First-principles data

Within r²SCAN with spin–orbit coupling, monoclinic ordered CuAlTe<sub>0.5</sub>S<sub>1.5</sub> [C2] is found to have an intrinsic S at 900 K of -677 μV K⁻¹. Within r²SCAN+rVV10, tetragonal ordered HgGe<sub>0.5</sub>Si<sub>0.5</sub>As<sub>2</sub> [I-4] (absolute temperature 300 K) is found to have a phonon thermal conductivity (κ<sub>ph</sub>) of 1.1 W/mK, a phonon thermal conductivity of the isotopically pure crystal of 1.1 W/mK, a lattice contribution to the thermal conductivity with 100 nm grains of 0.78 W/mK, a lattice thermal diffusivity (D<sub>lat</sub>) of 0.67 mm²/s, a constant-volume heat capacity of 1.58 MJ/(m³ K) and a heat-capacity-weighted phonon–phonon linewidth in per cent of frequency of 2.8. Electrons in Ge8Te7Se [R3m] was studied in r²SCAN with spin–orbit coupling (remark: The undoped crystal's own electrons and holes change the coefficient by 10 μV/K or more up to 10¹⁹ per cm³ at 600 K and up to 10¹⁹ at 900 K, and the second set's often at heavier doping and lower temperature too. Those values, of which some even have their sign reversed, hang on the gap, and on giving electrons and holes the same relaxation time. r2SCAN usually makes a gap too narrow. HSE06 gives these bands a gap of 0.52 eV), where its Seebeck coefficient at room temperature and a carrier concentration of 1e+18 cm⁻³ equals -312 μV K⁻¹, its Seebeck coefficient at room temperature and a carrier concentration of 1e+19 cm⁻³ equals -145 μV K⁻¹, its Seebeck coefficient at room temperature and a carrier concentration of 1e+20 cm⁻³ equals -82 μV K⁻¹ and its Seebeck coefficient at room temperature and a carrier concentration of 1e+21 cm⁻³ equals -58 μV K⁻¹. orthorhombic GeHfS<sub>4</sub> [Cmc2<sub>1</sub>] (absolute temperature 300 K) was studied in r²SCAN+rVV10, where its Λ<sub>median</sub> of heat-carrying phonons equals 59 nm, its median velocity of the phonons responsible for heat conduction equals 2.3 km/s and its median lifetime of the phonons responsible for heat conduction equals 24 ps. Within r²SCAN+U, Na2MnCl4 [Pbam] (at 300 K) is found to have an a-axis κ<sub>ph</sub> within one 100 nm crystallite of 0.88 W/mK, an intragrain lattice thermal conductivity along b for a grain size of 100 nm of 0.82 W/mK and an intragranular κ<sub>lat</sub> along the c axis (grain size 100 nm) of 1.4 W/mK. Within r²SCAN, triclinic samarium borate (absolute temperature 300 K) is found to have a cubic-to-harmonic force ratio in percent at classical thermal displacements of 13, a percent of heat-carrying phonon scattering due to four-phonon processes of 11 and an off-diagonal contribution to lattice thermal conductivity in percent of 12. monoclinic Ca<sub>3</sub>MoO<sub>6</sub> [P2<sub>1</sub>/c] (absolute temperature 300 K) was studied in r²SCAN, where its phononic part of the thermal conductivity for heat flow along the crystallographic a axis equals 2.1 W/mK, its κ<sub>lat</sub> (b axis) equals 2.4 W/mK and its c-axis lattice thermal conductivity equals 2.2 W/mK. Y2NiCoO6 [P21/c] (at 600 K) was studied in r²SCAN+U, where its Λ<sub>median</sub> of heat-carrying phonons equals 14 nm, its median velocity of the phonons responsible for heat conduction equals 3.5 km/s and its median lifetime of the phonons responsible for heat conduction equals 3.8 ps.